DFT results

Calculations on KAgF5 (space group C2/m) with r²SCAN yield an average volume per atom of 15 Å³ per atom.
Calculations on AgBS2 (space group C2/c) with r²SCAN yield an average volume per atom of 20 Å³ per atom.
With SevenNet-0 (machine-learned potential), we obtain for La3Rh2InGa2 (space group Amm2) an average volume per atom of 25 Å³ per atom.
Calculations on Ti2MoCr3 (space group P4/mmm) with HSE (remark: doubtful: a missing or small moment may come from starting with too little spin, or none) yield an average volume per atom of 13 Å³ per atom.
With r²SCAN, we obtain for Nb3V2Ru3 (space group Amm2) an average volume per atom of 15 Å³ per atom.
With MACE-MPA-0 (machine-learned potential), we obtain for Cu2CdSnS4 (space group Fmm2) an average volume per atom of 22 Å³ per atom.
With GGA-PBEsol, we obtain for CsNaLi4Bi2 (space group P3m1) an average volume per atom of 30 Å³ per atom.
Calculations on SmTlSe2 (space group R-3m) with r²SCAN yield an average volume per atom of 30 Å³ per atom.
Calculations on YScCuS2Te2O14 (space group P1) with GGA-PBEsol yield an average volume per atom of 13 Å³ per atom.
Calculations on Hf4AlC2Se (space group P-6m2) with r²SCAN yield an average volume per atom of 16 Å³ per atom.
With HSE, we obtain for Y3Zn (space group Cmmm) an average volume per atom of 29 Å³ per atom.
With HSE, we obtain for MoSe2 (space group Pa-3) an average volume per atom of 21 Å³ per atom.
Calculations on WPt3 (space group Pmmn) with MACE-MPA-0 (machine-learned potential) yield an average volume per atom of 15 Å³ per atom.
Calculations on Rh3ReAs4 (space group Pm) with PET-OMat-S (machine-learned potential) yield an average volume per atom of 16 Å³ per atom.
Calculations on Cr3MoFe16Rh4 (space group P-43m) with MACE-MPA-0 (machine-learned potential) yield an average volume per atom of 12 Å³ per atom.
With GGA-PBEsol, we obtain for CsKPdH2 (space group I4mm) an average volume per atom of 23 Å³ per atom.
With PET-OMAD-S (machine-learned potential), we obtain for BaYAg2 (space group P4/mmm) an average volume per atom of 27 Å³ per atom.
Calculations on Ag2Al (space group P2/m) with MS0 (remark: doubtful: it relaxed to a cell whose proportions differ from the given one's by over 8%) yield an average volume per atom of 16 Å³ per atom.
With MACE-MPA-0 (machine-learned potential), we obtain for Mg3TiCo2Rh2 (space group P-4m2) an average volume per atom of 14 Å³ per atom.
Calculations on ordered Si0.5Ge0.5O2 (space group C2) with r²SCAN yield an average volume per atom of 14 Å³ per atom.
With HSE, we obtain for NaBa4Ta3O12 (space group Im-3m) an average volume per atom of 14 Å³ per atom.
With MS2, we obtain for SrZn2Sb2O8 (space group P-3) an average volume per atom of 17 Å³ per atom.
Calculations on Hf3ZrP3O (space group Imma) with GGA-PBEsol yield an average volume per atom of 16 Å³ per atom.
Calculations on BaMgIn3Ga (space group P3m1) with GGA-PBEsol yield an average volume per atom of 27 Å³ per atom.
With MACE-MPA-0 (machine-learned potential), we obtain for Pd2AgSn (space group Fm-3m) an average volume per atom of 17 Å³ per atom.
With SevenNet-0 (machine-learned potential), we obtain for Zr4VIrGa2 (space group I4/mmm) an average volume per atom of 19 Å³ per atom.
Calculations on ordered Cd0.2Zn0.8Te (space group I-4) with PET-OMat-S (machine-learned potential) yield an average volume per atom of 31 Å³ per atom.
With rev-vdW-DF2, we obtain for RhSb3S8 (space group R-3m) an average volume per atom of 22 Å³ per atom.
With DFT-LDA, we obtain for CsRbAg2S6 (space group C2) an average volume per atom of 25 Å³ per atom.
Calculations on CsC2N5 (space group C2/c) with HSE (remark: doubtful: it relaxed to a cell whose proportions differ from the given one's by over 8%) yield an average volume per atom of 19 Å³ per atom.
Calculations on Na3Ba3AsSb2 (space group P-62m) with PET-OMat-S (machine-learned potential) yield an average volume per atom of 35 Å³ per atom.
With GGA-PBEsol, we obtain for Ir4Rh3 (space group Fmmm) an average volume per atom of 14 Å³ per atom.